Calculations on the (111) surface of Co (Fm-3m) (4.0 Å film) with PW91 yield an electron work function of 5.08 eV. Experimentally, Co (fcc, Fm-3m) has a work function of 5 eV.
Calculations on the C3Ta2Zr (11-20) surface (P-3m1) (9.6 Å thick) with r²SCAN+SOC yield a DOS near EF (about ±0.2 eV) of 0.341 states/eV per atom.
With HSE06 hybrid DFT, we obtain for the MgO2Zn (11-20) surface (P3m1) (4.9 Å thick) an ionisation energy of 6.82 eV.
Calculations on a (001) thin film of Bi2Ca (approx. thickness 9 Å, Sr instead of the outermost Ca) with r2SCAN meta-GGA (remark: doubtful) yield a DOS near EF (about ±0.2 eV) of 0.401 states/eV per atom.